First-principles data

- WMoCr (P3m1, no. 156), neutral chromium-site vacancy (next to 3 Cr, 5 Mo and 6 W), supercell of 36 atoms: r²SCAN D(E) averaged from about 0.4 eV below to about 0.4 eV above EF 0.568 states/eV per atom
- SrCaIr2Si2 (P4mm), neutral Ca-on-Sr antisite, 24-atom cell: MS2 D(E) averaged from about 0.4 eV below to about 0.4 eV above EF 0.461 states/eV per atom